When a C atom (in C9H17N2Zr; bonded to 3 H, N and Zr) of the adsorbed product of the step O-H* + ZrCp(NMe2)3 → O-Zr(C5H5)(NMe2)2* + HNMe2 on hydroxylated monoclinic HfO2(001), with 7.6 bridging OH per nm² (coverage 0.95 per nm²) is calculated with r²SCAN ΔSCF on r²SCAN+rVV10 geometries (remark: not checked against measurements; the product may have lower forms), the C 1s core-level shift relative to C bonded to 3 H and N in gas-phase ZrCp(NMe2)3 is 0.20 eV, the initial-state part of the C 1s shift (relative to C bonded to 3 H and N in gaseous ZrCp(NMe2)3) is 1.46 eV and the C 1s CLS, final-state part, vs. C bonded to 3 H and N in ZrCp(NMe2)3(g) is -1.26 eV. We ran r²SCAN ΔSCF on r²SCAN+rVV10 geometries on a C atom (in C12H31GaN3; bonded to 2 H, N and C; C-N 1.49 Å, C-C 1.51 Å; one of 2 alike) of reacted Ga(NEt2)3 (turned into C12H31GaN3 (with H from the slab, on O)) on silanol-terminated SiO2 (α-cristobalite, (101) face) with 4.9 single ≡Si–OH sites per nm² (0.61 nm⁻² coverage) (remark: not checked against measurements; other products may be lower) and found that its core-level C 1s binding-energy shift (relative to C bonded to 2 H, N and C in gaseous Ga(NEt2)3) is 0.88 eV, its initial-state part of the C 1s shift (relative to C bonded to 2 H, N and C in gaseous Ga(NEt2)3) is 1.38 eV and its final-state (screening) part of the C 1s shift (relative to C bonded to 2 H, N and C in gaseous Ga(NEt2)3) is -0.50 eV.